orthorhombic Ta3NaN5(010) slab in Cmcm by r2SCAN -> E_surf 1.04 J/m^2
Sc6WO12 in R-3, (10-14) surface by r2SCAN -> E_surf 1.31 J/m^2
trigonal RhGa2ScO6(10-10) slab in P-3m1 by r2SCAN -> E_surf 1.51 J/m^2
triclinic Ga2OF4(101) slab in P-1 by r2SCAN -> E_surf 0.77 J/m^2
monoclinic FeBiO3(010) slab in Cc by r²SCAN+U -> E_surf 0.73 J/m^2
ZrTe2Br5 in C2/m, (021) surface by r²SCAN+rVV10 -> E_surf 0.21 J/m^2
Zr3CdO in Cmcm, (130) surface by r2SCAN -> E_surf 1.57 J/m^2
tetragonal SnHgCuAgTe4(110) slab in I-4 by r²SCAN+rVV10 -> E_surf 0.46 J/m^2
rhombohedral AlFe5VSi3(11-20) slab in R3m, ISPIN = 1 by r2SCAN -> E_surf 2.69 J/m^2
TiFeCo2 in Fm-3m, (111) surface by r2SCAN -> E_surf 2.76 J/m^2
tetragonal SrBaF(203) slab in P4/nmm by r2SCAN -> E_surf 0.37 J/m^2
Cs2MgSnTe4 in I-42m, (301) surface by r²SCAN+rVV10 -> E_surf 0.37 J/m^2
Mg3NiSi2O8 in R-3m, (11-20) surface by r²SCAN+U -> E_surf 1.96 J/m^2
monoclinic Ni5Si3(31-1) slab in C2/c, ISPIN = 1 by r2SCAN -> E_surf 2.06 J/m^2
triclinic Mg4P6N12Te(100) slab in P1 by r2SCAN -> E_surf 1.45 J/m^2
rhombohedral In6Cu3TlGeTe13(01-12) slab in R3 by r²SCAN+rVV10 -> E_surf 0.43 J/m^2
rhombohedral AuLiGe2Cl6(10-11) slab in R-3 by r2SCAN -> E_surf 0.04 J/m^2
Ni4SiB in P-6, (10-11) surface, no spin by r2SCAN -> E_surf 2.14 J/m^2
tetragonal In2CdLi(221) slab in P4/mmm by r2SCAN -> E_surf 0.52 J/m^2
Rh2O3(II)-type In2O3(111) slab by r2SCAN -> E_surf 1.47 J/m^2
orthorhombic GeSe(201) slab by r²SCAN+D4 -> E_surf 0.31 J/m^2
monoclinic Cs3AsTe3(110) slab in P21/m by r²SCAN+rVV10 -> E_surf 0.24 J/m^2
tetragonal Sn2SbO6(110) slab in P42/mnm by r2SCAN -> E_surf 0.61 J/m^2
tetragonal Ta4O(101) slab in I4/mmm by PBEsol -> E_surf 2.45 J/m^2